Computed values

ωB97M-V//ωB97X-D3(BJ) gives the gas-phase dissociation ZrPh(OMe)3⁺ (rearranged) → Zr(OMe)3 + Ph⁺ (remark: not checked against measurements) an energy change on dissociation at 0 K of 3.97 eV.
ωB97M-V//ωB97X-D3(BJ) gives the gas-phase dissociation RuH(hfac)(CO)2⁺ → RuH(CO)2⁺ + hfac (hfac: hexafluoroacetylacetonato) (remark: not checked against measurements) an energy change on dissociation at 0 K of 3.08 eV.
ωB97M-V//ωB97X-D3(BJ) gives the gas-phase fragmentation [TiCl4(AsH3)]⁻ (weakly associated fragments) → [TiCl3(AsH3)]⁻ + Cl (remark: not checked against measurements; unsure, as CCSD(T) disagrees) an energy change on dissociation at 0 K of 4.27 eV.
ωB97M-V//ωB97X-D3(BJ) gives the gas-phase dissociation YCp2H⁻ → YCpH + Cp⁻ (remark: not checked against measurements) an energy change on dissociation at 0 K of 3.07 eV.
ωB97M-V//ωB97X-D3(BJ) predicts that the gas-phase dissociation GaCl2(iPr-amd)⁺ → GaCl(iPr-amd) + Cl⁺ (iPr-amd: N,N'-diisopropylacetamidinato) (remark: not checked against measurements) has an energy change on dissociation at 0 K of 9.56 eV.
ωB97M-V//ωB97X-D3(BJ) gives the gas-phase dissociation MgCpPh⁺ → MgCp⁺ + Ph (remark: not checked against measurements) an energy change on dissociation at 0 K of 1.92 eV.
ωB97M-V//ωB97X-D3(BJ) predicts that SiH2(PH3)⁻(g, loosely bound complex) → SiH2⁻(g) + PH3(g) (remark: not checked against measurements) has an energy change on dissociation at 0 K of 0.14 eV.
ωB97M-V//ωB97X-D3(BJ) gives the gas-phase dissociation Ti(vinyl)(NMe2)3⁻ → Ti(NMe2)3⁻ + C2H3 (remark: not checked against measurements; a ground state's spin is unsure) an energy change on dissociation at 0 K of 3.67 eV.
ωB97M-V//ωB97X-D3(BJ) gives the gas-phase dissociation Cu(nacnac)(SMe2)⁺ → Cu(SMe2)⁺ + nacnac (nacnac: N,N'-dimethyl-2,4-pentanediiminato) (remark: not checked against measurements) an energy change on dissociation at 0 K of 3.42 eV.
ωB97M-V//ωB97X-D3(BJ) predicts that the gas-phase dissociation InH3(AsH3)⁻ (rearranged) → InH3⁻ + AsH3 (remark: not checked against measurements) has an energy change on dissociation at 0 K of 0.34 eV.
ωB97M-V//ωB97X-D3(BJ) predicts that the gas-phase dissociation As(NEtMe)2(OH)⁺ → As(NEtMe)(OH) + NEtMe⁺ (rearranged) (remark: not checked against measurements) has an energy change on dissociation at 0 K of 0.42 eV.
ωB97M-V//ωB97X-D3(BJ) predicts that the gas-phase dissociation BMe2(dmp)⁺ → BMe(dmp) + CH3⁺ (dmp: 3-dimethylaminopropyl) (remark: not checked against measurements) has an energy change on dissociation at 0 K of 6.07 eV.
ωB97M-V//ωB97X-D3(BJ) predicts that the gas-phase dissociation TiCl3(dmae)⁺ (rearranged) → TiCl3 + dmae⁺ (rearranged) (dmae: 2-dimethylaminoethoxo) (remark: not checked against measurements) has an energy change on dissociation at 0 K of 0.71 eV.
ωB97M-V//ωB97X-D3(BJ) predicts that the gas-phase dissociation Co(acac)(C2H4)⁻ → Co(C2H4)⁻ + acac (acac: acetylacetonato) (remark: not checked against measurements; a ground state's spin is unsure; spin-contaminated) has an energy change on dissociation at 0 K of 4.51 eV.
ωB97M-V//ωB97X-D3(BJ) predicts that the gas-phase dissociation SeH(hmds)⁻ → Se(hmds)⁻ + H (hmds: bis(trimethylsilyl)amido) (remark: not checked against measurements) has an energy change on dissociation at 0 K of 1.65 eV.
ωB97M-V//ωB97X-D3(BJ) predicts that the gas-phase dissociation LaCl2(OtBu)⁻ → LaCl2⁻ + OtBu (remark: not checked against measurements) has an energy change on dissociation at 0 K of 4.82 eV.